Simulation summary

Nb, slab model of the (110) surface, about 9 Å thick, with W for the outermost Nb | DFT-PBE | DOS within ~0.2 eV of EF: 0.869 states/eV per atom
Ba4Nb2O9 (space group P63/m), Hf substitutional on Nb (HfNb), 1 in 4 | DFT (LDA) | cell spin magnetic moment: 1 Bohr magnetons | maximum spin magnetic moment on a single atom: 0.134 Bohr magnetons
In3GaSe2TeS (space group P31m) | PBE+D3(BJ) | CBM effective mass: 0.09 m_0
AuGaTe2 (space group P3m1), (11-20) surface, 8.8 Å film | DFT (LDA) | nearest-neighbor distance averaged over all atoms: 2.611 Å | extent of the slab's atomic coordinates along the surface normal: 7.824 Å | shortest nearest-neighbor distance: 2.538 Å
InGaAs2 (space group P3m1), Sn substituting for As (next to 1 Ga and 3 In), 1 in 18 | DFT-PBEsol (remark: doubtful) | cell spin magnetic moment: 0.169 Bohr magnetons | maximum spin magnetic moment on a single atom: 0.019 Bohr magnetons
W3MoRu2 (space group Amm2) | DFT-r2SCAN (remark: doubtful: the average over energy may be far from the value at the Fermi level itself, and can even change the other way) | DOS within ~0.4 eV of EF: 0.777 states/eV per atom
Mg4SnSiO8 (space group P2/m), neutral vacant Mg site (VMg) (5-fold site), 28-atom cell, from the pure elements | PET-OMat-S (machine-learned potential) | formation energy E_f: 7.15 eV
ZnCr2O4 (space group I41/amd), neutral interstitial O (O(i)), 28-atom cell, from the pure elements | revPBE (remark: doubtful: it includes the strain energy of another functional's geometry) | formation energy E_f: 2.96 eV
LiMg2Pt (space group Fm-3m), (110) surface plane, 4.5 Å film | SevenNet-l3i5 (machine-learned potential) | specific surface energy: 0.66 J/m2
Cd4HgS5 (space group R3m), (11-20) surface plane, 6.3 Å film | DFT-PBE | nearest-neighbor distance averaged over all atoms: 2.512 Å | extent of the slab's atomic coordinates along the surface normal: 4.555 Å | shortest nearest-neighbor distance: 2.481 Å
FeSb2 (space group Pnnm), Sn substitutional on Sb (SnSb), 6.25% Sn | DFT-PBEsol | lattice parameter a: 5.796 Å | unit-cell parameter b: 6.426 Å | unit cell dimension c: 3.116 Å | ⟨d⟩ from the doped site to its 3 NNs: 2.577 Å | lattice volume change on a per-atom basis: 0.249 %
A15 Nb3Ga | vdW-DF (remark: doubtful: it includes the strain energy of another functional's geometry) | formation energy from the elements: -0.07 eV atom⁻¹
TlAlSe2 (space group I4/mcm) | DFT-r2SCAN | calculated VBM–CBM gap: 0.89 eV
chalcopyrite AgGaS2 (space group I-42d), (110) surface plane, 4.1 Å film | DFT-r2SCAN | nearest-neighbor distance averaged over all atoms: 2.267 Å | extent of the slab's atomic coordinates along the surface normal: 3.152 Å | shortest nearest-neighbor distance: 2.196 Å
tetragonal CaTiO3 perovskite | DFT-PBEsol | mass per unit volume: 4.079 g/cm³ | nearest-neighbor distance averaged over all atoms: 2.035 Å | lattice parameter a: 5.341 Å | unit cell dimension c: 7.759 Å | average distance d_avg from Ca to the 12 nearest atoms: 2.708 Å; vs experiment: a = 5.498, c = 7.783 Å (tetragonal, high-temperature phase, between 1498 and 1634 K); CaTiO3 (perovskite, orthorhombic, Pnma): density = 4.01 g/cm³
Ba2Mg (space group I4/mcm), (101) surface plane, 5.6 Å film | DFT-PBEsol | DOS within ~0.2 eV of EF: 1.751 states/eV per atom